* monoclinic Ag2 B2 S1 Se3 (C2, monoclinic), ordering with C2 symmetry, 33% of pairs unlike: DFT (PBEsol) formation energy -0.12 eV per atom